Calculated properties

We ran r2SCAN+rVV10 on an isolated Mn adatom on the bare TiN(100) surface and found that its distance to the nearest N atom (at the easiest hop's saddle) is 2.46 Å, its height above the clean surface's outermost atom (at the easiest hop's saddle) is 1.98 Å, its Bader charge (at the easiest hop's saddle) is 0.12 e and its magnitude of its Hirshfeld spin moment (at the easiest hop's saddle) is 4.68 μB. We ran r2SCAN+rVV10 on an isolated Si adatom on the bare AlN(10-10) surface and found that its distance to the nearest N atom (at its lowest site) is 2.04 Å, its height above the clean surface's outermost atom (at its lowest site) is 1.46 Å, its Bader charge (at its lowest site) is 0.39 e and its magnitude of its Hirshfeld spin moment (at its lowest site) is 0.00 μB.